| formula | space group | functional | electron effective mass along b [m_e] | effective electron mass at 15° to the ab-plane normal [m_e] | me* (15° from [100]) [m_e] |
|---|---|---|---|---|---|
| AgB₄FO₆ | C2 | r2SCAN meta-GGA | 0.67 | 0.68 | 0.77 |